{"formula": "hcp Ni", "sg": "P63/mmc", "case": "no spin", "xc": "GGA-PBE", "energy with respect to the ferromagnetically initialized state [meV per Ni atom]": 58.27}
{"formula": "orthorhombic PdNi2", "sg": "Immm", "case": "spin-restricted", "xc": "GGA-PBE", "energy with respect to the ferromagnetically initialized state [meV per Ni atom]": 75.84}